Computed values

r²SCAN gives Ca3PbCu4As4F4 in I4mm, No. 107 a formation energy of -1.68 eV per atom.
HSE06 gives a (010) slab of Ti2Te3 in C2/m, No. 12 (3.7 Å film) a calculated band gap of 1.16 eV.
HISS+SOC gives BiAlTe3 in P21/m, No. 11 (remark: doubtful: the gap is so narrow that the bands may be inverted) a mean electron effective mass of 0.26 electron masses.
r²SCAN gives TiV3In2 in Amm2 a mean distance from Ti to its 4 nearest neighbours of 2.582 Å.
HSEsol predicts that a (100) slab of In3Al2Sb5 in Imm2, No. 44 (9.0 Å film) has an ionization potential of 5.11 eV.
r²SCAN gives a neutral Ir vacancy in TaIrSi in Pnma (24-atom cell, from the pure elements) a formation energy of 2.91 eV.
r²SCAN predicts that a neutral zinc vacancy (site 2 of 2) in MgHgZnS3 in P3m1, No. 156 (48-atom cell, from the pure elements) has a formation energy of 4.23 eV.
r²SCAN predicts that Hf substituting for Nb (16-fold site) in Be3Nb in R-3m (1 in 12) has a lattice constant a of 4.573 Å, a lattice constant c of 21.05 Å, a mean distance from the doped site to its 16 nearest neighbours of 2.739 Å and a change in volume per atom of 0.736 %.
PBEsol predicts that chlorine on the selenium site in Hf4SnC2Se in P-6m2, No. 187 (1 in 4) has a density of states within about 0.4 eV of the Fermi level of 0.299 states/eV per atom.
HSE06 predicts that a (010) slab of LaBiO2Se in P21/m, No. 11 (8.1 Å film) has an ionization potential of 4.78 eV.
PBEsol gives the (11-20) surface of Mg4Pt2GaGe in P-6m2 (8.7 Å film) a work function of 4.20 eV.
PBEsol predicts that a neutral Ga vacancy in Sc2InGaN4 in R3m (32-atom cell, from the pure elements) (remark: doubtful) has a formation energy of 5.63 eV.